crystal, case, theory, remark, Ga 2p binding energy relative to the average for gallium in the defect-free film [eV]
amorphous In-Ga-Zn oxide (In:Ga:Zn = 4:2:3), "Ga atom (neighbours O at 1.81, 1.84 and 1.85 Å; H at 1.63 Å; nearest metal Zn at 2.79 Å; 1.63 Å from the defect) at an O vacancy holding one H (charge +1; as H on metal; the missing O was bonded to 1 In, 1 Ga and 1 Zn; nearest metals Ga at 1.8 Å, In at 2.1 Å, Zn at 2.4 Å, In at 3.2 Å and Zn at 3.3 Å)", r2SCAN ΔSCF, "not checked against measurements; a learned potential made the glass; without the cell's charged background, about 0.2 eV higher per unit of positive charge", 0.54